## diffusion of Ti along the (112̄2)[11̄00] symmetric tilt GB in hcp Ru
DFT (r2SCAN) results
remark: this method missed its lab check
Em(Ti_Ru–V_Ru) along [11̄00]: 2.00 eV
Em(Ti_Ru–V_Ru) along [112̄3̄]: 1.43 eV

## reaction Ti(CH3CH(CH3)O)4* → Ti(CH3CH(CH3)O)3(CH3C(CH3)O)* + H* on Si-terminated C54-TiSi2(111) precovered with 3.3 N(CH3)2 per nm², slab cell with a surface area of 1.82 nm²
harmonic transition-state theory on RPBE//rev-vdW-DF2 results
remark: may be too fast, as any rise to the separated fragments isn't counted
base-10 logarithm of the reaction probability per incident gas molecule at 300 °C, if not blocked by the layer: -23.2

## single adatom of W at a step of type A (square microfacet) on Ag(111)
transition-state theory on PBEsol with r2SCAN+rVV10's prefactor results
remark: the same calculation in r2SCAN+rVV10 missed its lab check on barriers; the adatom is metastable, as it's lower once it enters or rearranges the surface; only a scale, as the barrier is under 3 kT
terrace hopping rate per path at 25 °C: 1.3e+11 s⁻¹
terrace hopping rate per path at 100 °C: 2e+11 s⁻¹
terrace hopping rate per path at 250 °C: 3.3e+11 s⁻¹
terrace hopping rate per path at 400 °C: 4.2e+11 s⁻¹

## a single Ag adatom on Ta(110) under 3% of biaxial compression
transition-state theory on r2SCAN+rVV10 results
remark: not checked against measurements
per-path rate constant for hopping in the lowest-barrier direction at 25 °C: 3e+07 s⁻¹
per-path rate constant for hopping in the lowest-barrier direction at 100 °C: 2.5e+08 s⁻¹
per-path rate constant for hopping in the lowest-barrier direction at 250 °C: 2.7e+09 s⁻¹
per-path rate constant for hopping in the lowest-barrier direction at 400 °C: 1e+10 s⁻¹

## a-InGaZnO (In:Ga:Zn = 5:1:6), O atom (bonded to 4 In; 3.71 Å from the defect) at an O vacancy with one H 3.2 Å away (charge -1; as H on metal; the missing O was bonded to 1 In, 1 Ga and 1 Zn; the metals nearest to the vacant site are In at 1.7 Å, In at 2.0 Å, In at 2.3 Å, Zn at 2.3 Å and Zn at 3.7 Å)
LAK on r2SCAN geometries results
remark: such values missed their lab check; a learned potential made the glass; the structure isn't a minimum in HSE06; metals trap two of the electrons, and in HSE06 such forms are almost never as stable as charge +1
nuclear quadrupole coupling constant C_Q of ¹⁷O: -2.38 MHz

## interstitial H in amorphous In-Sn-O with an In/Sn atomic ratio of 1/1, defect charge -1, H bridging Sn and In at 1.83 and 2.17 Å respectively, H to nearest O 2.45 Å
DFT (r2SCAN) results
remark: a learned potential made the glass; this method's wavenumbers just missed their lab check
maximum harmonic vibrational wavenumber of H: 1486 cm-1
Bader charge of the hydrogen atom: -0.46 e

## the reaction RuH2(PF3)* → RuH2* + PF3* on Al/Ru-terminated RuAl(110)
rev-vdW-DF2 results
remark: this method puts whole depositions too far uphill; a ligand is bound by another atom than usual
reaction energy for separately adsorbed reactants and products: -0.08 eV

## SiH₂I adsorbate on Si-terminated CoSi₂(111) bearing 9.0 Cl atoms nm⁻², slab cell with a surface area of 1.12 nm²
RPBE//rev-vdW-DF2 results
remark: the same calculation in rev-vdW-DF2 missed its lab check on clean surfaces; the surface itself rearranges; the layer rearranges into a higher form than its reference, and a lower one may exist; may include a further rebuilding of the surface
ΔEf (vs. SiH₄(g), HI(g), H₂(g)): 1.57 eV
change in adsorption energy relative to the clean surface (positive = weaker binding): 2.66 eV

## intergranular diffusion of F along the Σ5 (310)[001] symmetrical tilt boundary in fcc Cu
DFT (r2SCAN) results
remark: this method missed its lab check
total activation energy for diffusion along [001]: 0.54 eV
total activation energy for diffusion along [13̄0]: 1.02 eV
activation energy in the easiest direction minus the bulk value: -0.57 eV
activation energy in the easiest direction minus the bulk value, plus the segregation energy: -1.67 eV

## α-quartz SiO2(0001) with 9.7 geminal silanols per nm², then modified (OH replaced by Cl: 6.3 per nm²), recoil ejection of SiCl2 from the surface, kick along the outward normal to the group SiCl2 as a whole, which has 2 Si-O bonds to the surface and whose Si lies 3.86 Å below the highest atom, 1.44 nm² cell at 0 K
r2SCAN molecular dynamics results
remark: not checked against measurements; a weaker kick already tears the group apart; the threshold for a recoil of one of its atoms alone could be quite different
Eth for ejection of Si as SiO(ClH): 27.2 eV

## amorphous In-Ga-Zn oxide (In:Ga:Zn = 3:1:2), O atom (bonded to 4 In; 2.63 Å from the defect) at an O vacancy (charge 0; the missing O was bonded to 3 In and 1 Ga; nearest metals In at 1.9 Å, In at 2.1 Å, In at 2.3 Å, Ga at 2.9 Å and Zn at 3.3 Å)
DFT (r2SCAN) results
remark: such values missed their lab check; a learned potential made the glass
nuclear quadrupole coupling constant C_Q of ¹⁷O: 4.74 MHz
ηQ: 0.33

## P on Se's site in free-standing monolayer WSe2 (2H) under 2% biaxial compression
r2SCAN+rVV10 results
remark: depends on the cell's size; a carrier spreads over the cell; not checked against measurements
formation energy when neutral (from black P and solid Se): 1.47 eV

## tungsten [Im3̄m], kink in the [11̄1]-directed step bounding the (110) terrace, unreconstructed, from vicinal (13 11 4̄) and (11 7 2̄) surfaces, kink spacings 9.1 and 7.3 Å, terrace widths 9.3 and 8.7 Å, averaged over the two kink types
DFT-PBEsol results
remark: the same calculation in r2SCAN+rVV10 missed its lab check
kink formation energy Ek: 454 meV
estimated mean kink–kink distance for noninteracting thermal kinks at T = 25 °C: 6.4e+06 nm
estimated mean kink–kink distance for noninteracting thermal kinks at T = 200 °C: 9300 nm
estimated mean kink–kink distance for noninteracting thermal kinks at T = 400 °C: 340 nm

## rutile tin dioxide, Cu_Sn, 1 × 10^20 defects per cm^3, each with charge -1 and 2 unpaired electrons, no phonon scattering by free carriers
r2SCAN + T-matrix and Boltzmann transport results
remark: this method missed its lab check on dopants that give free carriers; the defect's scattering is probably a little low; leaves out scattering by the defect's spin or reorientation
mean phonon-defect scattering rate at 1.5 THz (force-constant perturbation only): 0.34 ns⁻¹
mean phonon-defect scattering rate at 2 THz (force-constant perturbation only): 1.1 ns⁻¹
mean phonon-defect scattering rate at 3 THz (force-constant perturbation only): 14 ns⁻¹
mean phonon-defect scattering rate at 4 THz (force-constant perturbation only): 46 ns⁻¹
mean phonon-defect scattering rate at 6 THz (force-constant perturbation only): 44 ns⁻¹
mean phonon-defect scattering rate at 8 THz (force-constant perturbation only): 66 ns⁻¹

## titanium monosilicide [Pnma], anti-site disordering, order parameter η = 0.90 (η = 1 ordered, η = 0 random), parallel initial spins, ions fixed at their sites, isotropic average over directions
PBEsol + Kubo-Greenwood results
remark: not checked against measurements; may be somewhat high, as the method gives the perfect crystal a resistivity too; the host has few or slow carriers, so it may be off severalfold; relaxed without spin
residual electrical resistivity of the up-spin subband alone (initial moments taken as spin up): 340 μΩ cm
spin-down residual resistivity (spin antiparallel to the initial moments): 330 μΩ cm

## Mo-for-Ni substitution at the Σ5 (310)[001] STGB of fluorite NiSi₂, 1 solute atom per 0.92 nm²
DFT-PBEsol results
remark: not checked against measurements; the solute relaxes over 1 Å off that site
ΔE_seg for the lowest-energy segregation site, bulk NiSi₂ substitutional reference (negative = attractive): -0.98 eV